Formula; Space group; System; Method; Remark; Result
Zn4S3Te; R3m, No. 160; v(S) (q = 0) center (site 1 of 3), 32-atom cell, from the pure elements; MACE-MPA-0 (machine-learned potential); -; ΔEf 3.7 eV
Ca6La3AlGa2N3; C2/m, No. 12; -; DFT-PBEsol; -; atomic volume 23 Å^3/atom
Ti4W; P21/m; (010) surface, 9.1 Å film; DFT (r2SCAN); -; "avg. NN distance rNN 2.613 angstrom; slab thickness d between the centres of the outermost atoms 7.434 angstrom; closest atom–atom distance 2.520 angstrom"
Rh4Pt5Zn; P4/mmm, No. 123; -; BEEF-vdW; -; density of electronic states g(E) within roughly 0.2 eV on either side of the Fermi level 1.491 states/eV per atom
MoCr8; -; (101) thin film, about 8 Å thick ({310} on the underlying cubic axes); HISS; -; electron work function 4.0 eV
FePtPdNi5; P4/mmm, No. 123; -; DFT (r2SCAN); -; "a 3.700 angstrom; c-axis lattice parameter 6.989 angstrom"
RaN2; C2/c; (010) surface, 4.5 Å film; PET-MAD-S 1.6 (machine-learned potential); -; surface energy σ 0.6 J m⁻²
Cd5HgS3Se3; P3m1; neutral Se vacancy (next to 3 Cd and 1 Hg), 48-atom cell, from the pure elements; r2SCAN+D4+SOC; doubtful: it includes the strain energy of another functional's geometry; ΔEf 2.2 eV
Cr3Si; Pm-3n; Sn substituting for Si, 1 in 8; DFT (r2SCAN); -; "a 4.510 angstrom; average nearest-neighbor distance at the 12-coordinate dopant site 2.617 angstrom; volume change per atom 2.555 %"
Zr2Al3 (110) surface; P4/m, No. 83; 18.7 Å film; DFT-PBEsol; -; calculated Eg 0.0 eV
VMo4; R-3m; (0001) surface, 17.9 Å film; DFT-PBEsol; -; density of electronic states g(E) within roughly 0.2 eV on either side of the Fermi level 0.752 states/eV per atom
Y2Se2Te; Immm, No. 71; Sb(Te) center, 1 in 7; DFT (r2SCAN); -; energy of substitution 2.0 eV
MoCoNi2Si5; Imm2, No. 44; -; DFT (LDA); doubtful: it includes the strain energy of another functional's geometry; ΔHf -0.4 eV per atom
BaCaNi2Si2; P4mm; Cu substituting for Ni, 1 in 8; DFT (LDA); -; density of electronic states g(E) within roughly 0.4 eV on either side of the Fermi level 0.687 states/eV per atom
Li3PrSb2; P-3m1, No. 164; -; HSE03; -; magnetization M 0.4 Bohr magnetons per atom
Fe11CoNi4; C2/m; -; DFT (r2SCAN); -; "a 9.434 angstrom; b 8.027 angstrom; c-axis lattice parameter 6.193 angstrom"